Simulation summary

## α-cristobalite SiO2(101) with 4.9 single silanols per nm², band of the O-H stretch of weakly hydrogen-bonded OH bonded to Si (the higher in wavenumber of 2 such; 2 modes per cell) at the reacting site before the step O-H* + SiMe3(NMe2) → O-SiMe3* + HNMe2, 1.6 nm² cell
r2SCAN+rVV10 results
remark: such values missed their lab check in r2SCAN+rVV10
harmonic vibrational frequency (intensity-weighted average): 3773 1/cm
harmonic freq. (deuterated, H → D): 2748 1/cm

## NH-decorated O vacancy near the interface of orthorhombic HfO2(100) on an amorphous SiO2 layer, offset 0.7 Å from interface no. 1 toward the interior of the orthorhombic HfO2
r2SCAN results
remark: one site in one model; a metastable level in HSE06; the passivant doesn't stay bonded at the defect; includes a wider rearrangement of the stack; its depth differs with its charge; the same calculation in HSE06 missed its lab check
ε(+5/+4) − E_VBM (orthorhombic HfO2): 0.74 eV

## sapphire (alumina), niobium incorporated on the aluminum sublattice (NbAl), μ_tot(q = +1) = 1 μB, μ_tot(q = 0) = 2 μB
HSE06 results
remark: such values missed their lab check
Franck–Condon energy E_FC in final charge state +1, from the ground-state geometry of initial charge state 0: 1.16 eV
dimensionless Huang–Rhys coupling constant S for the defect relaxing in charge state +1 from its charge 0 geometry: 14
effective phonon energy ħΩ in charge state +1, along the +1/0 configuration coordinate: 72 meV
Franck–Condon energy E_FC in final charge state 0, from the ground-state geometry of initial charge state +1: 1.20 eV
dimensionless Huang–Rhys coupling constant S for the defect relaxing in charge state 0 from its charge +1 geometry: 15
effective phonon energy ħΩ in charge state 0, along the +1/0 configuration coordinate: 70 meV

## amorphous multicomponent oxide with In, Ga and Zn cations in a mole ratio of 1:1:4, O atom (of a hydroxyl; neighbours Zn at 2.07 Å (which has 5 O), In at 2.25 Å (4 O), In at 2.27 Å (6 O); H at 0.984 Å; 0.98 Å from the defect) at an O vacancy holding two H (charge +2; as one H on metal and a hydroxyl; the missing O was bonded to 2 In and 2 Zn; nearest metals In at 1.9 Å, Zn at 2.1 Å, Zn at 2.2 Å, Ga at 3.1 Å and In at 3.2 Å)
LAK on r2SCAN geometries results
remark: such values missed their lab check; a learned potential made the glass
NQCC C_Q for ¹⁷O: -4.75 MHz
electric field gradient asymmetry parameter: 0.50

## m-zirconia, carbon-scandium pair (CO–ScZr), charge +1, spin 1, on the O site with 3 Zr at a mean 2.09 Å, about C1 symmetry, nucleus: Sc with 6 O at 2.03 to 2.22 Å and 1 C at 2.37 Å, part of the defect, 2.37 Å from the atom with the most spin
HSE06 results
spin-up minus spin-down electron count in the atom's Voronoi cell: 0.077 electrons
atomic p spin population ρ_p (PAW sphere): 0.009 electrons
d-orbital spin population in the atom's PAW sphere: 0.062 electrons

## HZO (Pc, no. 7), germanium incorporated on the hafnium sublattice (GeHf), μ_tot(q = 0) = 0 μB, μ_tot(q = -1) = 1 μB
HSE06 results
remark: one charge is never the lowest (negative U)
generalised configuration coordinate offset ΔQ between the 0 and -1 charge states: 4.60 amu^½ Å
max. atomic displacement, 0/-1: 0.62 angstrom

## gas-phase dissociation Sc(OEt)3⁻ → Sc(OEt)2⁻ + OEt
ωB97M-V//ωB97X-D3(BJ) results
remark: not checked against measurements; a structure keeps a stray imaginary mode
E_diss at 0 K: 4.32 eV

## aluminum silicate wet-etch step in which aqueous HF2⁻ cleaves the Al–O bond of the model cluster [Al(OH)3-OSi(OH)3]⁻, pathway with the entering group first bound to the metal, at 1 M etchant with 3 more explicit waters
ωB97M-V/C-PCM//B3LYP-D4 results
remark: this method missed its lab check; the change with temperature is unreliable; continuum solvation is poor at so high a charge; the metal has fewer neighbors than in many solids, so may react far more easily than its film; the metal may hold too few waters; ωB97M-V's barriers on metals are below measured ones; forms with a further bridge, which can be much lower, were left out
log10 of the pseudo-first-order Eyring rate constant per bond in s⁻¹ at 80 °C and 1 mol/L etchant: 6.4

## zinc blende ZnS (F-43m, no. 216), silver-vacancy pair (AgZn–VS), charge -1, atom: Zn with 3 S at 2.40 Å and 1 Ag at 2.66 Å, 2.0 Å from the defect
r2SCAN results
ground-state partial charge on zinc from Bader analysis: 0.77 e
Bader charge difference Δq of Zn (defective minus pristine crystal): -0.17 e

## α-quartz germanium dioxide, silver at an interstitial site (Ag_i), in the lowest-energy configuration along its migration path
r2SCAN results
remark: not checked against measurements
V_rel (q = +1, E_F = VBM): 18.5 Å^3
charge-state +1 relaxation volume, Fermi level pinned to the conduction band edge: 25.2 Å^3

## elementary step HCOOH* → COOH* + H* on F-covered Rh(111) with 9.9 preadsorbed F atoms per nm², cell cross-section 1.01 nm^2
optB88-vdW//rev-vdW-DF2 results
remark: the same calculation in rev-vdW-DF2 missed its lab check on clean surfaces' barriers; the barrier may be too high, as the path starts above the reactants' lowest state
forward barrier E_a,fwd, referenced to the adsorbed reactant: 1.19 eV
E_a,rev (from separately adsorbed products): 0.79 eV

## a 2-atom Pt cluster on bare TiC(100), lowest form found, unreacted with the surface
PBEsol results
remark: the same calculation in r2SCAN+rVV10 missed its lab check
average adatom–adatom binding energy per atom of the cluster, isolated-adatom reference (positive = attractive): 0.33 eV
detachment energy of one atom to an isolated adatom: 0.65 eV
energy per atom above the bulk-metal reference: 0.95 eV

## wurtzite GaN (P63mc), Sc on Ga's site next to interstitial N, charge +2, spin 1/2, about Cs symmetry, nucleus: N with 1 N at 1.18 Å, 1 Ga at 2.04 Å and 1 Sc at 2.37 Å, part of the defect and with the most spin, mean of 2 alike
HSE06 results
isotropic ¹⁴N hfcc: 12.3 MHz
¹⁴N anisotropic hyperfine constant b (A∥ = a + 2b): 21.8 MHz
¹⁴N nuclear quadrupole coupling constant: 4.87 MHz
asymmetry parameter η: 0.24
spin-up minus spin-down electron count in the atom's Voronoi cell: 0.380 electrons
s-orbital spin population in the atom's PAW sphere: 0.008 electrons

## hydrogen interstitial (H_i) in a-In-Hf-Zn-O with In:Hf:Zn = 3:1:2, N = 145 atoms, sample 6
DD-PBE0 + transition-state theory with r2SCAN prefactors results
remark: a learned potential made the glass; the activation energy is too high, to judge by measurements on In-Ga-Zn oxides; corrected for the glass's own relaxation
log₁₀ D_eff (cm² s⁻¹) at 100 °C, accounting for trapping in charge state -1, with the Fermi level at the conduction-band minimum: -26.7
log₁₀ D_eff (cm² s⁻¹) at 200 °C, accounting for trapping in charge state -1, with the Fermi level at the conduction-band minimum: -21.2
log₁₀ D_eff (cm² s⁻¹) at 300 °C, accounting for trapping in charge state -1, with the Fermi level at the conduction-band minimum: -17.6
log₁₀ D_eff (cm² s⁻¹) at 400 °C, accounting for trapping in charge state -1, with the Fermi level at the conduction-band minimum: -15.1

## zinc blende gallium arsenide (F-43m, no. 216), silicon-vacancy pair (SiAs–VAs), charge +1, spin 1/2, about Cs symmetry, nucleus: Si with 4 Ga at 2.35 to 2.42 Å, part of the defect, 6.15 Å from the atom with the most spin
PBEsol on HSE06 geometries results
remark: this charge is never the stable one; the isotropic part lacks core polarization
²⁹Si isotropic hyperfine coupling constant: 1.00 MHz
A_dip(²⁹Si) (A∥ = A_iso + 2A_dip): -0.11 MHz

## amorphous multicomponent oxide with In, Ga and Zn cations in a mole ratio of 5:1:6, O atom (bonded to 1 Ga and 2 Zn; 3.63 Å from the defect) at interstitial H (charge -1; as a hydroxyl; nearest metals Zn at 2.4 Å, Zn at 2.4 Å, In at 2.6 Å, In at 2.7 Å and Ga at 3.1 Å)
LAK on r2SCAN geometries results
remark: such values missed their lab check; a learned potential made the glass; it may ionize in a larger cell; metals trap two of the electrons, and in HSE06 such forms are almost never as stable as charge +1
NQCC C_Q for ¹⁷O: 4.06 MHz

## bare amorphous InGaZnO4, band of the Ga-C stretch of CH3 bonded to Ga (one mode per cell) at the reacting site after the step AlMe2* → AlMe* + Me* (earlier: AlMe3 monomer dissociates at its bond to Me), 1.2 nm² cell
r2SCAN+rVV10 results
remark: such values missed their lab check in r2SCAN+rVV10; one small patch, and a learned potential made the glass; the product may have lower forms
harm. freq.: 598 1/cm
harmonic freq. (deuterated, H → D): 547 1/cm

## CuAu-I ordered GaInAs2, sulfur-hydrogen pair (S_As–H_i), In and Ga in alternate (001) planes (the real alloy is mostly random), charge 0, Cs symmetry, local vibrational mode: the 5th highest of 5
r2SCAN results
remark: may lie within the host's longitudinal optical band
harm. freq.: 283 1/cm
ω_harm (³²S → ³⁴S at the defect S atom): 276 1/cm

## copper (Fm-3m, no. 225), pair of substitutional Co and F atoms on the Cu sublattice, supercell with 108 lattice sites
PBEsol on rescaled r2SCAN geometries results
remark: the same calculation in r2SCAN missed its lab check on indium's pairs in Cu and Ag
E_b of the most stable configuration found (E_b > 0 for attraction): 0.022 eV

## diffusion of the pair of substitutional Ta and a vacancy on Ni sites along the Σ5 (310)[001] symmetric tilt grain boundary in CsCl-type NiAl
PBEsol results
remark: not checked against measurements
segregation energy referenced to the identical defect in bulk NiAl (negative values favor segregation): -2.16 eV

## bare hexagonal La2O3(0001), ordered monolayer of the alcohol C10H5F17O (R-OH → RO* + H*, R = 1H,1H,2H,2H-perfluorodecyl, H* on a surface anion), grafting density 2.99 molecules/nm², 2 per simulation cell
optB88-vdW on rev-vdW-DF2 geometries results
remark: this kind of calculation missed its lab check; such changes were mostly too negative; includes a rearrangement of the surface
work function change upon coating (vacuum level shift, no band bending): -0.47 eV

## the gas-phase protolysis ReF6 + (CH3)3CNH2 → Re((CH3)3CNH)F5 + HF
ωB97X-D3(BJ) results
entropy of activation at 298 K and 1 bar (doublet pathway, from separated reactants): -185.2 J/(mol K)
ZPVE term in the enthalpy barrier for the doublet channel with respect to infinitely separated reactants: 1.5 kJ/mol

## amorphous oxide of Ga and Zn in the atomic ratio 1:1, Zn atom (bonded to 4 O at 1.92 to 1.98 Å), defect-free quenched configuration #8
LAK on r2SCAN geometries results
remark: such values missed their lab check; a learned potential made the glass
⁶⁷Zn NMR quadrupolar coupling parameter C_Q: 14.2 MHz

## inward diffusion of H at the Si-terminated Mo3Si(110) surface, the most weakly bound atom of an adsorbed layer of 10.3 H atoms/nm² (7 per cell), with the others left on the surface, from its most stable site on the surface to that up to 2.15 Å deep
BEEF-vdW on rescaled rev-vdW-DF2 geometries results
remark: not checked against measurements; a lower route may have been missed
overall energy barrier without zero-point correction: 1.06 eV